DFT results

CsInSb₄ in No. 62 by r²SCAN+rVV10 => formation energy per atom -0.32 eV/atom